Computed values

When an unsupported 2-cation-layer HfO2 (111) slab cleaved from the monoclinic P21/c phase (surface loading of 4 H2O for every 49 Å² of each face) is calculated with HSE06 on r2SCAN+rVV10 geometries (remark: not checked against measurements; sensitive to the arrangement of H; the k-mesh can miss a band edge), the ionisation potential averaged over the two faces is 7.21 eV, the EA (average of both surfaces) is 1.08 eV and the theoretical energy gap (counting any surface states) is 6.14 eV. When H2O adsorbed on a full inhibitor layer of benzotriazole (bound by benzotriazole + OH* → C6H4N3* + H2O; 2.1 per nm²) on amorphous SiO2 with 4.1×10¹⁴ OH/cm² (slab cell with a surface area of 1.45 nm²) is calculated with ωB97M-V//r2SCAN+rVV10 (remark: r2SCAN+rVV10 missed its lab check on layers' densities and losses; one patch of a glass that a learned potential made; the slab has a lower form), the adsorption energy of the intact molecule, negative when bound is -0.68 eV. We ran r2SCAN + T-matrix and Boltzmann transport on As substituting for Al (AsAl) in α-Al2O3 (R-3c, rhombohedral) (defect charge q = 0, n_def = 1 × 10^20 cm^-3, orientation-averaged) (remark: this method missed its lab check) and found that its κph at 300 K for a 20 nm phonon-boundary scattering length is 10.9 W/m-K, its κph at 300 K for a 100 nm phonon-boundary scattering length is 16.8 W/m-K and its κph at 300 K for a 1000 nm phonon-boundary scattering length is 24.4 W/m-K. When the aqueous etch step in which HF2⁻ breaks the Si-N bond of Si(OH)2-NH in silicon nitride modeled as the ring cluster Si(OH)2NH(SiH2NH)3 (with 3 extra explicit water molecules and 1 M etchant, via an associative route) is calculated with PBE0-D3(BJ)/SMD//B3LYP-D4 (remark: this method missed its lab check), the G(reactant complex) − G(separated reactants) at 25 °C is 11.8 kJ/mol, the ΔG‡(TS1) vs. separated reactants (Si–F formation, 25 °C) is 49.2 kJ/mol, the free-energy difference at 25 °C (first intermediate, an adduct, minus separated reactants) is 35.7 kJ/mol, the Gibbs free energy change from the isolated reactants to the second transition state (involving 2 H transfers) at 25 °C is 55.0 kJ/mol, the ΔG(IM2) relative to isolated reactants (adduct, T = 25 °C) is 20.2 kJ/mol and the Int3 adduct free energy vs. free reactants (25 °C) is 26.1 kJ/mol. We ran r2SCAN+rVV10 on the reaction SiMe3(OMe) → SiMe3* + OMe* (SiMe3(OMe) = methoxytrimethylsilane) on bare TiN(100) (1.16 nm² cell) (remark: not checked against measurements; the path is probably at a poor site) and found that its E(adsorbed products) − E(separated reactants) is -0.79 eV. We ran r2SCAN+rVV10 on the reaction Mg (adatom) + In (top layer) → Mg (top layer) + In (adatom) (incorporation of an adatom) on clean (11-20) surface of InN (lateral cell area of 1.40 nm²) and found that its mean length of the bonds between the magnesium adatom and neighbouring substrate atoms is 2.83 Å and its mean Mg-host bond distance (Mg in the surface layer) is 2.37 Å. We ran scalar-relativistic r2SCAN on an isolated pair of neutral Rb and Pt atoms (lowest electronic state found, head-on collision, by centre-of-mass energy) (remark: not checked against measurements) and found that its minimum approach distance at an energy of 300 eV is 0.949 Å, its minimum approach distance at an energy of 1000 eV is 0.707 Å and its minimum approach distance at an energy of 3000 eV is 0.518 Å. We ran transition-state theory on optB88-vdW//r2SCAN+rVV10 (no better than guessing on published processes) on the initial uptake of bis(ethylcyclopentadienyl)ruthenium after the inhibitor trimethoxy(propyl)silane (100 Pa; a full layer wherever it stays) on amorphous WO3 with 4.1 OH per nm² (a model of tungsten's native oxide) versus methylated amorphous SiO2 (a model of SiOCH), with 2.8 Si-CH3 and 1.4 OH per nm² (precursor pressure at the surface 10 Pa) (remark: r2SCAN+rVV10 missed its lab check on sticking probabilities; first steps on ideal surfaces, not a film's selectivity; one patch of a glass that a learned potential made; the limits are for a further step that takes 1 s or no time; the slab may have a lower form; this approach missed its lab check on selectivity; uptake on SiOCH may be too high; uptake on oxidised W is rough) and found that its lower bound of log10 of the oxidized-W-to-SiOCH uptake-rate ratio at 150 °C is -15.3 and its upper limit of the base-10 logarithm of the uptake rate on oxidised tungsten relative to SiOCH at 150 °C is -11.6. When 3-hexyne adsorbed on bare Ru(0001) (coverage 0.99 per nm², intact) is calculated with r2SCAN+rVV10, the Q_Bader(adsorbate), net is -0.62 e and the ΔΦ_ads is -0.99 eV. We ran rev-vdW-DF2//r2SCAN+rVV10 on the reaction O-H* + Hf(MeCp)2Me(OMe) → O-Hf(MeCp)2(OMe)* + CH4 (Hf(MeCp)2Me(OMe) = methoxo(methyl)bis(methylcyclopentadienyl)hafnium) on amorphous Ta2O5 with 4.7×10¹⁴ OH/cm² (slab cell with a surface area of 1.27 nm²) (remark: not checked against measurements; one patch of a glass that a learned potential made; the slab has a lower form) and found that its E(adsorbed products) − E(separated reactants) is -3.01 eV, its net reaction energy with reactants and products at infinite separation is -2.81 eV and its E_des of the gaseous product is 0.20 eV. When the Co(0001) surface reaction iPr-MeAMD(ad) + NH3(ad) → H(iPr-MeAMD)(ad) + NH2(ad) (HiPr-amd: N,N'-diisopropylacetamidine, iPr-amd: N,N'-diisopropylacetamidinate) is calculated with rev-vdW-DF2, the breaking N-H bond distance at the TS is 1.42 Å, the length of the forming N-H bond in the transition state is 1.20 Å, the magnitude of the imaginary vibrational wavenumber at the saddle point, slab kept rigid is 773 cm-1, the net QTAIM charge on the adsorbate in the transition state is -0.63 e and the change in forward activation energy on including zero-point energy is -0.16 eV. When Sr-doped m-ZrO2 (P21/c, 6.25% cation substitution, 3.12% of O sites vacant for charge compensation, dopants filling successive cation planes normal to the polar-phase c axis) (unstrained Zr30Sr2O62 supercell) is calculated with HSE06 on r2SCAN+rVV10 geometries (remark: not checked against measurements), the relative energy with respect to the ferroelectric Pca2_1 phase is -49.5 meV per formula unit.